In the lab, HfSe2 (P-3m1) shows a density of 7.46 g/cm³.
Task: estimate the r2SCAN result for HfSe2 (Pca2_1).
Answer: mass density 8.178 g cm⁻³, mean nearest-neighbour (NN) spacing 2.637 Å, lattice parameter a 6.662 Å, b 6.355 Å, c-axis lattice parameter 6.454 Å and average nearest-neighbor distance around Hf (CN = 7) 2.739 Å

Task: estimate the PBEsol result for Ru3CrNb2 (R-3m).
Answer: mass density 10.21 g cm⁻³, mean nearest-neighbour (NN) spacing 2.574 Å, lattice parameter a 5.116 Å, c-axis lattice parameter 11.65 Å and average nearest-neighbor distance around Ru (CN = 12) 2.714 Å

Task: estimate the r2SCAN result for Au4Cd4Ti3Zr5 (Pm).
Answer: mass density 9.653 g cm⁻³, mean nearest-neighbour (NN) spacing 2.860 Å, lattice parameter a 6.430 Å, b 3.392 Å, c-axis lattice parameter 14.49 Å and conventional unit-cell parameter β 90.12 °

Task: estimate the r2SCAN result for Cu2Pd4Ca3SrGe6 (Cm).
Answer: mass density 6.288 g cm⁻³, mean nearest-neighbour (NN) spacing 2.613 Å, lattice parameter a 8.656 Å, b 8.510 Å, c-axis lattice parameter 8.845 Å and conventional unit-cell parameter β 104.1 °

Q: What does r2SCAN give for AlScCu2Sr2N2 (Imma)?
A: The mass density is 4.501 g cm⁻³, the mean nearest-neighbour (NN) spacing is 2.165 Å, the lattice parameter a is 5.306 Å, the b is 5.622 Å, the c-axis lattice parameter is 19.90 Å and the average Al nearest-neighbor distance is 1.799 Å.

Task: estimate the PBEsol result for Ga3InTi2Dy (Fmm2).
Answer: mass density 7.597 g cm⁻³, mean nearest-neighbour (NN) spacing 2.737 Å, lattice parameter a 5.456 Å, b 9.771 Å, c-axis lattice parameter 9.548 Å and average nearest-neighbor distance around Ga (CN = 9) 2.811 Å

Q: What does PBEsol give for Ni2Pd2Pt4Fe2CoMn (Pm)?
A: The mass density is 13.98 g cm⁻³, the mean nearest-neighbour (NN) spacing is 2.555 Å, the lattice parameter a is 4.603 Å, the b is 2.687 Å, the c-axis lattice parameter is 12.83 Å and the conventional unit-cell parameter β is 90.57 °.

Q: What does HSE06 give for Cd2SiGeO6 (R3)?
A: The mass density is 6.442 g cm⁻³, the mean nearest-neighbour (NN) spacing is 1.890 Å, the lattice parameter a is 5.000 Å, the c-axis lattice parameter is 15.05 Å, the average nearest-neighbor distance around Si (CN = 6) is 1.809 Å and the average nearest-neighbor distance around Ge (CN = 6) is 1.902 Å.

Task: estimate the PBEsol result for Sn5Hf3B4N4 (Cm).
Answer: mass density 8.155 g cm⁻³, mean nearest-neighbour (NN) spacing 2.115 Å, lattice parameter a 6.385 Å, b 6.109 Å, c-axis lattice parameter 12.90 Å and conventional unit-cell parameter β 96.06 °

Task: estimate the PBEsol result for HgZnLi2Fr2Se4 (C222).
Answer: mass density 6.430 g cm⁻³, mean nearest-neighbour (NN) spacing 2.771 Å, lattice parameter a 6.055 Å, b 14.69 Å, c-axis lattice parameter 6.048 Å and average nearest-neighbor distance around Hg (CN = 4) 2.704 Å

Task: estimate the HSE06 result for InGaAl2B2As6 (Pm).
Answer: mass density 4.847 g cm⁻³, mean nearest-neighbour (NN) spacing 2.245 Å, lattice parameter a 6.743 Å, b 3.816 Å, c-axis lattice parameter 9.450 Å and conventional unit-cell parameter β 90.49 °

Task: estimate the r2SCAN result for Ca3BaSr2N2Sb2 (Fmmm).
Answer: mass density 4.446 g cm⁻³, mean nearest-neighbour (NN) spacing 2.725 Å, lattice parameter a 9.810 Å, b 10.29 Å, c-axis lattice parameter 10.42 Å and average nearest-neighbor distance around Ca (CN = 2) 2.449 Å

Task: estimate the HSE06 result for AuNa5BrCl3 (Cm).
Answer: mass density 3.370 g cm⁻³, mean nearest-neighbour (NN) spacing 2.841 Å, lattice parameter a 13.67 Å, b 4.065 Å, c-axis lattice parameter 10.17 Å and conventional unit-cell parameter β 119.7 °

Task: estimate the r2SCAN result for Mo2Nb3Ta3 (R-3m).
Answer: mass density 12.15 g cm⁻³, mean nearest-neighbour (NN) spacing 2.806 Å, lattice parameter a 9.135 Å, c-axis lattice parameter 5.748 Å, average nearest-neighbor distance around Mo (CN = 8) 2.823 Å and average nearest-neighbor distance around Nb (CN = 8) 2.823 Å

Q: What does PBEsol give for U4Sb4BiAs3 (I-42m)?
A: The mass density is 10.81 g cm⁻³, the mean nearest-neighbour (NN) spacing is 2.967 Å, the lattice parameter a is 5.874 Å, the c-axis lattice parameter is 16.68 Å, the average nearest-neighbor distance around Bi (CN = 12) is 3.222 Å and the average nearest-neighbor distance around As (CN = 12) is 3.208 Å.

Task: estimate the PBEsol result for RhPt2CeB (P4/mmm).
Answer: mass density 13.61 g cm⁻³, mean nearest-neighbour (NN) spacing 2.310 Å, average nearest-neighbor distance around Rh (CN = 2) 2.109 Å and average nearest-neighbor distance around Pt (CN = 2) 2.158 Å